Formula, Space group, System, Theory, Remark, Formation energy [eV per atom], observed
BaMgHfTiO6, Pmmm, -, DFT (PBEsol), -, -2.99, -
Ta5WN6, P-31m, -, SevenNet-l3i5 (machine-learned potential), -, -0.82, -
PbGeCO, R3m, -, DFT (PBE), -, 0.32, -
TiPtS4, P2/m, -, DFT-LDA, doubtful: it includes the strain energy of another functional's geometry, -0.90, -
YFeSi, P4/nmm, -, DFT (PBE), doubtful: it includes the strain energy of another functional's geometry, -0.62, -
Pb2ZrNbO6, I4mm, -, DFT (PBE), -, -2.23, -
Sr2RuNbO6, P4/mcc, -, DFT (PBEsol), -, -2.54, -
WAs2, I4/mmm, -, PBE+D3(BJ), -, 0.19, -
Cs2RbAgF6, Fm-3m, -, PBE+D4, -, -2.10, -
ordered NiGe0.25Si0.75, R3, -, DFT (PBE), -, -0.33, -
GeSnSTe, Amm2, -, MS2, doubtful: it includes the strain energy of another functional's geometry, -0.22, -
Mo2SeTe3, P3m1, -, DFT (PBEsol), doubtful: it includes the strain energy of another functional's geometry, -0.39, -
Al5C3N, P63mc, -, PET-OMat-S (machine-learned potential), -, -0.39, -
MoV3O8, C2/m, -, r2SCAN meta-GGA, -, -2.54, -
NaCl-type CdS, -, starting from the Pmmn structure, MACE-MPA-0 (machine-learned potential), doubtful: it includes the strain energy of another functional's geometry, -0.50, "CdS (hexagonal, P63mc): formation enthalpy = -161.9 kJ/mol"
Bi2InSbSe6, R3m, -, r²SCAN+rVV10, doubtful: it includes the strain energy of another functional's geometry, -0.44, -
MoNb2CN2, P3m1, -, r2SCAN meta-GGA, -, -0.69, -
ordered Hf0.25Zr0.75S2, P-4m2, -, DFT (PBE), doubtful: it includes the strain energy of another functional's geometry, -1.34, -
HfZrSi2S8, P422, -, DFT (PBE), doubtful: it includes the strain energy of another functional's geometry, -0.92, -
cotunnite-type SnCl2, Pnma, -, DFT-LDA, doubtful: it includes the strain energy of another functional's geometry, -1.18, formation enthalpy = -325.1 kJ/mol (298 K)
In2BiBr, P-6m2, -, rev-vdW-DF2, -, -0.24, -
cubic BaTiO3, Pm-3m, -, WC, -, -3.21, "BaTiO3 (P4mm): formation enthalpy = -1659.8 kJ/mol, or -3.4405 eV/atom (298 K)"
Zr6AlSiC4, P-6m2, -, DFT (PBEsol), -, -0.87, -
HfNb3, P-6m2, -, r2SCAN meta-GGA, -, 0.30, -
LiCdC12, P6/mmm, -, PET-OMAD-S (machine-learned potential), -, 0.00, -
WMoN2, Pmm2, -, DFT (PBEsol), -, -0.42, -
Sc2In3AlN6, Amm2, -, MS2, doubtful: it includes the strain energy of another functional's geometry, -0.69, -
TaMoS2Se2, P3m1, -, optB88-vdW, doubtful: it includes the strain energy of another functional's geometry, -0.91, -
InAlSb2, F-43m, -, RPBE, -, -0.15, -
AlBN2, Pmm2, -, optB88-vdW, doubtful: it includes the strain energy of another functional's geometry, -1.07, -
PdAgAuIn, P3m1, -, DFT (PBE), -, -0.11, -
CoNiO2, Fd-3m, -, DFT (PBE), doubtful, -0.42, -